Calculated properties

| compound | symmetry | case | theory | remark | result |
|---|---|---|---|---|---|
| MgTi2O4 | Fd-3m | Ni substituting for Ti, 25% Ni | HSE | - | D(E) averaged from about 0.4 eV below to about 0.4 eV above EF 0.082 states/eV per atom; spin polarization ratio near the Fermi energy 99.99 %; net spin magnetization integrated over the cell 4 Bohr magnetons; maximum local spin moment 1.730 Bohr magnetons |
| CuAsO2 | C2 | - | GGA-PBEsol | doubtful: two programs disagree under PBEsol | effective mass of electrons 0.44 m_0 |